DFT results

| crystal | symmetry | case | theory | remark | result |
|---|---|---|---|---|---|
| sinoite (disilicon dinitride oxide) | - | nitrogen–silicon divacancy (VN–VSi), +1 charge state, S = 1, near-C1 symmetry | DD-PBE0 on HSE06 geometries | - | sum of N atomic spin populations 1.80 electrons; sum of O atomic spin populations 0.14 electrons; sum of Si atomic spin populations 0.06 electrons |
| rutile tin dioxide | - | N replacing O (NO), spin-1/2 center with charge 0 and roughly C_2v symmetry | HSE | - | sum of N atomic spin populations 0.94 electrons; sum of O atomic spin populations 0.08 electrons; sum of Sn atomic spin populations -0.02 electrons |
| beta-silicon nitride | - | Ta in an interstitial position (Ta_i), q = 0, S = 1/2, approximately S6 symmetry | HSE | - | sum of N atomic spin populations 0.22 electrons; sum of Si atomic spin populations 0.02 electrons; sum of Ta atomic spin populations 0.76 electrons |
| diamond cubic silicon | - | N-vacancy complex (NSi–VSi), q = 0, S = 1/2, approximate Cs symmetry | DD-PBE0 on HSE06 geometries | - | sum of N atomic spin populations 0.01 electrons; sum of Si atomic spin populations 0.99 electrons |
| monoclinic zirconia | - | N in an interstitial position (N_i), q = 0, S = 1/2, approximately C1 symmetry | r2SCAN on HSE06 geometries | this charge is never the stable one | sum of N atomic spin populations 0.68 electrons; sum of O atomic spin populations 0.33 electrons; sum of Zr atomic spin populations -0.01 electrons |
| wurtzite ZnO | P63mc | N on O's site next to a vacancy of Zn, charge 0, spin 1/2, about C1 symmetry | DD-PBE0 on HSE06 geometries | this charge is never the stable one | sum of N atomic spin populations 0.70 electrons; sum of O atomic spin populations 0.26 electrons; sum of Zn atomic spin populations 0.04 electrons |